Calculated properties

When B4Cr2Mn2Si (Immm) is calculated with r2SCAN meta-GGA (remark: the magnetic order is undecided), the net magnetization is 0.45 Bohr magnetons per atom. We ran r2SCAN meta-GGA on As3Ge4Ru3 (R-3m) and found that its net magnetization is 0.00 Bohr magnetons per atom. We ran HSE06 hybrid DFT on Ta2O5 (tantalum pentoxide) (Immm) and found that its net magnetization is 0.00 Bohr magnetons per atom. We ran DFT (PBEsol) on Ru3SiY2 (R-3m) and found that its net magnetization is 0.00 Bohr magnetons per atom. When B2CaNa3Pt6 (P6/mmm) is calculated with r2SCAN meta-GGA, the net magnetization is 0.00 Bohr magnetons per atom. When Ge16Hf7O48Si (P2) is calculated with HSE06 hybrid DFT, the net magnetization is 0.00 Bohr magnetons per atom. We ran r2SCAN meta-GGA on NiS8Ti4 (F-43m) and found that its net magnetization is 0.00 Bohr magnetons per atom. When H3In2O6Tl (Pnma) is calculated with HSE06+D3, the net magnetization is 0.00 Bohr magnetons per atom. When GeNbRu2 (I4/mmm) is calculated with r2SCAN-L, the net magnetization is 0.00 Bohr magnetons per atom. We ran r2SCAN+rVV10 on MgH2 (magnesium hydride) (P-3m1) and found that its net magnetization is 0.00 Bohr magnetons per atom. When Ba3BrCa4ClH12 (I4mm) is calculated with r2SCAN meta-GGA, the net magnetization is 0.00 Bohr magnetons per atom. When HfRaS3 (Pnma) is calculated with r2SCAN+rVV10, the net magnetization is 0.00 Bohr magnetons per atom. We ran r2SCAN+U on Cu7La24MnO48 (C2/m) (remark: the magnetic order is undecided) and found that its net magnetization is 0.05 Bohr magnetons per atom. We ran r2SCAN meta-GGA on B6Ba2O6S6Sn (R-3) and found that its net magnetization is 0.00 Bohr magnetons per atom. We ran r2SCAN+rVV10 on LiNSr (P4/mmm) and found that its net magnetization is 0.00 Bohr magnetons per atom. We ran r2SCAN meta-GGA on Ag2CrO4 (silver chromate) (Fddd) and found that its net magnetization is 0.00 Bohr magnetons per atom.